DFT results

formula; space group; functional; remark; heat of formation [eV/atom]
PdCoRuW; Pmmm, orthorhombic; r2SCAN+rVV10; doubtful: it includes the strain energy of another functional's geometry; 0.09
GaRh2Li; Fm-3m, cubic; PET-OMat-S (machine-learned potential); -; -0.53
Ga2In5P3Sb4; R3m, rhombohedral; DFT (r2SCAN); -; -0.18
PdPtGe2S4Se2; Cm; optB88-vdW; -; -0.41
Rh3AsP; I2_12_12_1, orthorhombic; hybrid DFT (HSE06); -; -0.81
In2Cu3Ge; P6/mmm, hexagonal; hybrid DFT (HSE06); -; 0.05
AlGaIn2Sb4; P-4m2, tetragonal; BEEF-vdW; -; -0.12
Ge4SnSe3Te2; R3m, rhombohedral; PET-OMAD-S (machine-learned potential); -; -0.22
AlNi4Ge3; Im-3m, cubic; mBEEF; -; -0.29
Al2AsSb; R3m; PET-OMAD-S (machine-learned potential); -; -0.24
V2MoN; P4/nmm, tetragonal; DFT (LDA); doubtful: it includes the strain energy of another functional's geometry; -0.53
CaKRbH4; I4mm, tetragonal; hybrid DFT (HSE06); -; -0.36